First-principles data

* triclinic NaCuI6 in P-1, on the lattice of NaAuI6: r2SCAN isotropic shear modulus μ (Hill approximation) 3.28 GPa, Young's modulus E in the Hill approximation 8.16 GPa, Voigt-Reuss-Hill Poisson ratio ν_VRH 0.245, longitudinal sound velocity v_l (polycrystalline) 1.577 km/s, aggregate shear-wave velocity V_S 0.917 km/s
* monoclinic Ni4Cu3In3 in P2/m: MACE-MPA-0 (machine-learned potential) isotropic shear modulus μ (Hill approximation) 33.48 GPa, Young's modulus E in the Hill approximation 90.56 GPa, Voigt-Reuss-Hill Poisson ratio ν_VRH 0.353, longitudinal sound velocity v_l (polycrystalline) 4.247 km/s, aggregate shear-wave velocity V_S 2.026 km/s, elastic Debye temperature θ_D 271.1 K
* rhombohedral CdCN2 in R-3m: r2SCAN isotropic shear modulus μ (Hill approximation) 23.42 GPa, Young's modulus E in the Hill approximation 65.12 GPa, single-crystal elastic constant C11 120.9 GPa, single-crystal elastic constant C12 62.40 GPa, single-crystal elastic constant C13 81.46 GPa
* tetragonal V3Pt5 in P4/mmm: PET-OMat-S (machine-learned potential) isotropic shear modulus μ (Hill approximation) 100.4 GPa, Young's modulus E in the Hill approximation 261.5 GPa, single-crystal elastic constant C11 429.5 GPa, single-crystal elastic constant C12 88.99 GPa, single-crystal elastic constant C13 150.0 GPa, single-crystal elastic constant C33 347.6 GPa
* tetragonal In3PAs2 in I-4m2: PBEsol isotropic shear modulus μ (Hill approximation) 27.92 GPa, Young's modulus E in the Hill approximation 72.34 GPa, single-crystal elastic constant C11 102.3 GPa, single-crystal elastic constant C12 28.11 GPa, single-crystal elastic constant C13 46.70 GPa, single-crystal elastic constant C33 82.66 GPa
* orthorhombic MnCo2B4 in Immm: MACE-MPA-0 (machine-learned potential) isotropic shear modulus μ (Hill approximation) 150.6 GPa, Young's modulus E in the Hill approximation 378.8 GPa, Voigt-Reuss-Hill Poisson ratio ν_VRH 0.258, longitudinal sound velocity v_l (polycrystalline) 8.187 km/s, aggregate shear-wave velocity V_S 4.678 km/s, elastic Debye temperature θ_D 792.4 K
* Co2Cu2Al3 in I4mm: PET-OMat-S (machine-learned potential) isotropic shear modulus μ (Hill approximation) 58.42 GPa, Young's modulus E in the Hill approximation 154.5 GPa, single-crystal elastic constant C11 183.3 GPa, single-crystal elastic constant C12 122.7 GPa, single-crystal elastic constant C13 133.4 GPa, single-crystal elastic constant C33 160.1 GPa
* monoclinic Mg2ZrTiN4 in P2/m: SevenNet-0 (machine-learned potential) isotropic shear modulus μ (Hill approximation) 92.54 GPa, Young's modulus E in the Hill approximation 240.7 GPa, Voigt-Reuss-Hill Poisson ratio ν_VRH 0.301, longitudinal sound velocity v_l (polycrystalline) 8.391 km/s, aggregate shear-wave velocity V_S 4.481 km/s, elastic Debye temperature θ_D 670.5 K
* tetragonal RhCd3Cu4 in I4/mmm: MACE-MPA-0 (machine-learned potential) isotropic shear modulus μ (Hill approximation) 33.74 GPa, Young's modulus E in the Hill approximation 91.49 GPa, single-crystal elastic constant C11 144.4 GPa, single-crystal elastic constant C12 69.97 GPa, single-crystal elastic constant C13 100.8 GPa, single-crystal elastic constant C33 121.6 GPa
* Cu3Ag in Pmmn: PET-OMat-S (machine-learned potential) isotropic shear modulus μ (Hill approximation) 29.19 GPa, Young's modulus E in the Hill approximation 81.19 GPa, Voigt-Reuss-Hill Poisson ratio ν_VRH 0.391, longitudinal sound velocity v_l (polycrystalline) 4.182 km/s, aggregate shear-wave velocity V_S 1.773 km/s, elastic Debye temperature θ_D 251.6 K
* fcc Ni: SevenNet-l3i5 (machine-learned potential) isotropic shear modulus μ (Hill approximation) 85.90 GPa, Young's modulus E in the Hill approximation 227.6 GPa, single-crystal elastic constant C11 282.9 GPa, single-crystal elastic constant C12 183.3 GPa, single-crystal elastic constant C44 123.8 GPa, Voigt-Reuss-Hill Poisson ratio ν_VRH 0.325 [experiment: shear modulus 80 GPa, Young's modulus 207 GPa, C11 248.1 GPa (fcc, 298 K), C12 150.8 GPa (fcc), C44 118.5 GPa (single crystal, magnetically saturated), Poisson's ratio 0.3 (fcc)]
* InNiGaF6 in P312: PET-OMat-S (machine-learned potential) isotropic shear modulus μ (Hill approximation) 15.03 GPa, Young's modulus E in the Hill approximation 39.80 GPa, Voigt-Reuss-Hill Poisson ratio ν_VRH 0.324, longitudinal sound velocity v_l (polycrystalline) 3.792 km/s, aggregate shear-wave velocity V_S 1.933 km/s, elastic Debye temperature θ_D 253.9 K
* tetragonal PbB2S4 in I422: MACE-MPA-0 (machine-learned potential) isotropic shear modulus μ (Hill approximation) 26.00 GPa, Young's modulus E in the Hill approximation 65.65 GPa, single-crystal elastic constant C11 66.65 GPa, single-crystal elastic constant C12 30.31 GPa, single-crystal elastic constant C13 24.58 GPa, single-crystal elastic constant C33 138.0 GPa
* orthorhombic Ba3Ga2Ge2 in Immm: PET-MAD-S 1.6 (machine-learned potential) isotropic shear modulus μ (Hill approximation) 23.90 GPa, Young's modulus E in the Hill approximation 59.01 GPa, Voigt-Reuss-Hill Poisson ratio ν_VRH 0.235, longitudinal sound velocity v_l (polycrystalline) 3.605 km/s, aggregate shear-wave velocity V_S 2.123 km/s, elastic Debye temperature θ_D 222.6 K
* Sn3Sb2Se6 in P-31m: PET-MAD-S 1.6 (machine-learned potential) isotropic shear modulus μ (Hill approximation) 20.38 GPa, Young's modulus E in the Hill approximation 52.43 GPa, single-crystal elastic constant C11 60.51 GPa, single-crystal elastic constant C12 29.78 GPa, single-crystal elastic constant C13 27.00 GPa, single-crystal elastic constant C33 81.12 GPa
* CdSiO3 in R-3: PET-OMat-S (machine-learned potential) isotropic shear modulus μ (Hill approximation) 60.32 GPa, Young's modulus E in the Hill approximation 161.1 GPa, single-crystal elastic constant C11 332.7 GPa, single-crystal elastic constant C12 130.6 GPa, single-crystal elastic constant C13 83.91 GPa, single-crystal elastic constant C33 237.0 GPa